First-principles data

At the transition-state theory on HSE06-D3(BJ)//r2SCAN+rVV10 level, the reaction [C2H4S2]H* + HfCl4 → [C2H4S2]HfCl3* + HCl at a full inhibitor layer of 1,2-ethanedithiol (bound by ethanedithiol + OH* → C2H5S2* + H2O; 3.3 per nm²), less one molecule per cell, on a-HfO₂ slab with 6.7 surface OH per nm² (10 Pa gas pressure, 1.19 nm² cell) (remark: not checked against measurements; one patch of a glass that a learned potential made; with estimated vibrations) shows a base-10 logarithm of the unimolecular rate constant from the adsorbed state in s⁻¹ at 250 °C of 1.2.

According to transition-state theory on r2SCAN+rVV10, MoO2Cl2 adsorbed on a full inhibitor layer of 1,3-diisopropylimidazol-2-ylidene (bound by IiPr → C9H15N2* + ½ H2; 1.7 per nm²), less one molecule per cell, on clean TiN(100) (10 Pa gas pressure, 1.78 nm² cell) (remark: not checked against measurements; its electronic state is in doubt; with estimated vibrations) has a log₁₀ of the equilibrium fractional surface coverage of the undissociated molecule at 400 °C, reactions excluded of 0.0.